DFT results

A Ga vacancy (VGa) in InGaZnO4 (indium gallium zinc oxide) in #10 (ordered cation arrangement, net magnetization 1 μB (q = -2), 0 μB (q = -3)) was studied in HSE06 + one-dimensional multiphonon theory (remark: one charge is never the lowest (negative U); the same atoms are lower as another defect; the carrier changes its orbital on the way; from an extrapolated curve; other routes probably dominate; such values missed their lab check badly, and real capture can be far faster), where its direct MPE hole capture cross section at 300 K (initial charge -3) equals 2.6e-16 cm², its direct MPE hole capture cross section at 150 K (initial charge -3) equals 2.1e-16 cm², its direct MPE hole capture cross section at 450 K (initial charge -3) equals 3.8e-16 cm², its Cp (300 K, direct multiphonon capture, defect charge q = -3 before capture) equals 2.1e-09 cm³/s and its Ea of the hole-capture cross-section σp(T) around 300 K (initial charge state q = -3) equals 0.02 eV.
Within LAK on r2SCAN geometries, an O atom (bonded to 1 In, 1 Ga and 1 Zn at 1.83 to 2.22 Å) in amorphous 1:1:4 indium-gallium-zinc oxide (non-defective cell, melt-quench realization 4) (remark: such values missed their lab check; a learned potential made the glass) is found to have a ¹⁷O quadrupole coupling C_Q (eQV_zz/h) of 4.50 MHz.
Within ωB97M-V//ωB97X-D3(BJ), gaseous BMeEt⁻ (anion of: ethyl(methyl)boron) is found to have a GS spin multiplicity of 1.
a-In-Zn-O (In:Zn = 2:1) containing an O_i defect (incorporated as peroxide when the defect charge is 0, one O forming bonds of 2.11 and 2.23 Å to In, the other of 1.97 Å to Zn and 2.20 Å to In) was studied in HISS (remark: a learned potential made the glass; not checked against measurements, and a related check on crystals missed; a single hole may be bound too weakly; one site in one model), where its Ec − ε(0/-1) equals 0.24 eV, its Ec − ε(-1/-2) equals 1.14 eV, its ε(0/-1) − Ev equals 2.61 eV and its ε(-1/-2) − Ev equals 1.72 eV.
the elementary step CH3N(CH3)CH2CN(CH)CH3* → CH3N(CH2)CH2CN(CH)CH3* + H* at the Al/Co-terminated (110) surface of CoAl was studied in r2SCAN+rVV10//rev-vdW-DF2 (remark: not checked against measurements; the slab's lower magnetic state isn't used), where its reaction energy relative to isolated adsorbed species, without coadsorbate interactions equals -0.55 eV.
Within r2SCAN+rVV10, the reaction Mo(NtBu)2(NMe2)2 → Mo(NtBu)2(NMe2)* + NMe2* (Mo(NtBu)2(NMe2)2 = bis(tert-butylimido)bis(dimethylamido)molybdenum) at a full inhibitor layer of butylphosphonic acid (bound by BuPO3H2 → PC4H10O3* + ½ H2; 5.9 per nm²), less one molecule per cell, on bare Mo(110) (1.54 nm² cell) (remark: not checked against measurements; a surface atom is drawn up, over an unknown barrier; its electronic state is in doubt; the inhibitors move aside, over an unknown barrier; the reference layer relaxed to a lower form; the top may be a constrained point on the way into the layer) is found to have a ΔE‡ relative to the separated reactants of 8.07 eV and a ΔETS, inhibited minus uninhibited surface, each at its best site of 12.72 eV.
Within HSE06 (partly with r2SCAN force constants) + T-matrix and Boltzmann transport, Y on C's site in 3C-SiC in F-43m (charge +3, Y relaxed off the site, no free-carrier scattering, 1e20 defects/cm³) (remark: the same calculation in r2SCAN missed its lab check on dopants that give free carriers; may not be converged in the phonon mesh; from a small supercell, whose images affect the defect strongly) is found to have a lattice thermal conductivity at 300 K with defect scattering from the mass difference only of 223 W m⁻¹ K⁻¹.
Within transition-state theory on r2SCAN+rVV10, the reaction Hf(NMe2)4 → C8H23HfN4* + H* (by C-H scission; Hf(NMe2)4 = tetrakis(dimethylamido)hafnium) at a full inhibitor layer of CF3COOH (bound by CF3COOH → C2O2F3* + ½ H2; 6.1 per nm²), less one molecule per cell, on clean (111) surface of copper (10 Pa gas pressure, 1.48 nm² cell) (remark: not checked against measurements; assumes that the H is carried off; with estimated vibrations) is found to have a lg(r_net / s⁻¹) per site, competing pathways excluded, T = 150 °C of 1.4, a lg(r_net / s⁻¹) per site, competing pathways excluded, T = 250 °C of 0.1 and a lg(r_net / s⁻¹) per site, competing pathways excluded, T = 350 °C of -0.7.
Within HSEsol, a Ti-on-Hf substitution (TiHf) in monoclinic hafnium(IV) oxide (ground-state configuration in each charge state) (remark: not checked against measurements) is found to have an Ω_rel at q = 0 of -5.2 Å^3, a strain derivative of the formation energy in charge state 0 under tensile biaxial strain in the (001) plane of 115 meV/% and a formation energy change per unit tensile strain under [100] uniaxial stress, defect charge 0 of 32 meV/%.
Within harmonic transition-state theory on optB88-vdW//rev-vdW-DF2, the reaction Ta(N(CH3)2)5(NH2)* → Ta(N(CH3)2)4(NH2)* + N(CH3)2* on N-terminated ε-TaN(10-11) (remark: the same calculation in rev-vdW-DF2 missed its lab check on barriers) is found to have a log10 of the forward rate coefficient in s⁻¹ at 200 °C of 10.4, a log10 of the forward rate coefficient in s⁻¹ at 300 °C of 10.8, a log10 of the forward rate coefficient in s⁻¹ at 400 °C of 11.1 and a lg(k_rev/s⁻¹) at 300 °C, site-normalised, unit coverages of -14.0.
W on an interstitial site at the Shockley partial with a 30° angle between Burgers vector and dislocation line in Si (elemental silicon) in #227 (Burgers vector 1/6⟨112⟩, line along ⟨110⟩, glide plane (111), core structure: glide set, with its core atoms paired along the line, one defect per 15.4 Å of line) was studied in DFT-r2SCAN (remark: not checked against measurements), where its (+1/0) transition level above the bulk valence band maximum for the defect at the dislocation core equals 0.19 eV and its charge transition level ε(+1/0) in the bulk, relative to the VBM equals 0.12 eV.
A Si atom (in C3H9Si; bonded to 3 C, and to O of the surface) of the adsorbed product of the step SiMe3(NMe2) → SiMe3* + NMe2* on clean β-Ga2O3(010) surface (coverage 0.73 × 10¹⁴ cm⁻²) was studied in r2SCAN ΔSCF on r2SCAN+rVV10 geometries (remark: not checked against measurements; the surface is metastable, as it has a lower form; the product may have lower forms), where its Si 2p3/2 BE shift relative to gas-phase TMSDMA (Si bonded to N and 3 C) equals 1.06 eV, its initial-state part of the Si 2p3/2 shift (relative to Si bonded to N and 3 C in gaseous SiMe3(NMe2)) equals 2.02 eV and its final-state (screening) part of the Si 2p3/2 shift (relative to Si bonded to N and 3 C in gaseous SiMe3(NMe2)) equals -0.96 eV.
AlH(CH3)Br adspecies on the Al termination of Al3Ti(110) was studied in detailed balance with unit sticking on r2SCAN+rVV10//rev-vdW-DF2 (remark: the same calculation in rev-vdW-DF2 missed its lab check on binding energies), where its log10 of the desorption rate constant in s⁻¹ at 200 °C equals -3.4, its log10 of the desorption rate constant in s⁻¹ at 300 °C equals 0.2 and its log10 of the desorption rate constant in s⁻¹ at 400 °C equals 2.7.
An In atom (with a share of the trapped electrons; neighbours O at 2.18, 2.19, 2.25, 2.26 and 2.63 Å; nearest metal In at 2.81 Å; 2.8 Å from the defect) at interstitial H (charge -1; as a hydroxyl; nearest metals In at 2.5 Å, Zn at 2.7 Å, In at 2.7 Å, In at 2.8 Å and In at 3.1 Å) in amorphous 3:1:1 indium-gallium-zinc oxide was studied in LAK ΔSCF on r2SCAN geometries (remark: not checked against measurements; a learned potential made the glass; it may ionize in a larger cell; metals trap two of the electrons, and in HSE06 such forms are almost never as stable as charge +1; includes a lasting rearrangement of the glass; without the cell's charged background, about 0.2 eV higher per unit of positive charge), where its ΔEB(In 3d) with respect to the pristine-film In average equals -0.41 eV.
Within scalar-relativistic r2SCAN, a two-atom system of uncharged Cd and Cs in free space (energies in the center-of-mass system, collision at zero impact parameter, lowest state found) (remark: not checked against measurements) is found to have a r_min at 1000 eV of 0.735 angstrom and a r_min at 3000 eV of 0.529 angstrom.
the gas-phase reaction ZnMe(NEtMe) → Zn(NEtMe) + Me was studied in ωB97M(2)//PBE0-D3(BJ) (remark: the same calculation in ωB97M-V missed its lab check), where its BDE at 298 K equals 325.0 kJ mol⁻¹.
Within PBEsol on HSE06 geometries, interstitial Fe in α-Al2O3 in R-3c (charge +1, spin 3/2, about Ci symmetry) is found to have a net spin magnetization summed over all Al sites of -0.02 electrons, a net spin magnetization summed over all Fe sites of 2.68 electrons and a net spin magnetization summed over all O sites of 0.34 electrons.
Within r2SCAN+rVV10, monoclinic P21/c HfO2 with 6.25% cation-site Sc doping and 1.56% of O sites vacant for charge compensation (relaxed lattice parameters and positions (zero stress), one Hf30Sc2O63 SQS, no configurational averaging) is found to have an ECN of Sc of 6.1, a mean bond length at Sc sites of 2.125 angstrom, an ECN of Hf of 6.7, a mean bond length at Hf sites of 2.123 angstrom, an ECN of O of 3.4 and a mean bond length at O sites of 2.124 angstrom.
Within DD-RSH-CAM, a Te-on-As substitution (TeAs) in zinc-blende indium monoarsenide (remark: a further charge may be stable; this method missed its lab check) is found to have a most positive stable charge state of 1 e and a lowest stable charge state q of 0.00 e.
Within PBEsol on rescaled r2SCAN geometries, an unsupported (0001) film with a thickness of 1.07 nm, made of Ru (elemental ruthenium) in #194 (5-atomic-layer slab, ordered H adsorption on the top side at a coverage of 7.9 × 10¹⁴ atoms/cm²) (remark: this method missed its lab check on elements' work functions) is found to have an electron work function W, mean of the top and bottom sides of 5.11 eV.
Within r2SCAN-D4//ωB97X-D3(BJ), Br atom elimination from GeBrI2 upon gas-phase electron capture to leave the GeI2⁻ anion (remark: not checked against measurements) is found to have a 0 K thermochemical limit for the reaction of -0.07 eV.
Within transition-state theory on ωB97M-V//r2SCAN+rVV10, the reaction OH* + imidazole → N2C3H3* + H2O on amorphous SiO2 with 4.1 OH per nm² (1.45 nm² cell, gas at 10 Pa) (remark: r2SCAN+rVV10 missed its lab check on sticking probabilities; one patch of a glass that a learned potential made; the adsorbed and transition states count from slightly different forms of the surface; the reference surface relaxed to a lower form; the slab has a lower form) is found to have an Arrhenius Ea of the reaction from the adsorbed state at 250 °C of 2.07 eV and a log10 of the rate constant from the adsorbed state in s⁻¹ at 250 °C of -8.6.
The reaction Ru(tmm)(CO)3 → Ru(tmm)(CO)2* + CO* (Ru(tmm)(CO)3 = tricarbonyl(trimethylenemethane)ruthenium) at a full inhibitor layer of aniline (bound by aniline → aniline*; 1.8 per nm²), less one molecule per cell, on bare Pt(111) (1.67 nm² cell, gas at 10 Pa) was studied in transition-state theory on r2SCAN+rVV10 (remark: not checked against measurements; the product can fall back, so it assumes a further step that takes 1 s; with estimated vibrations), where its lg(r_net / s⁻¹) per site, competing pathways excluded, T = 150 °C equals 3.1, its lg(r_net / s⁻¹) per site, competing pathways excluded, T = 250 °C equals 2.8 and its lg(r_net / s⁻¹) per site, competing pathways excluded, T = 350 °C equals 2.6.
Within rev-vdW-DF2, SiICH2CHCH2 adsorbed on CoSi2(110) exposing both Co and Si atoms (remark: this method missed its lab check; the surface itself rearranges) is found to have a formation energy with CH4(g), SiH4(g), HI(g) and H2(g) as reference species of 0.32 eV.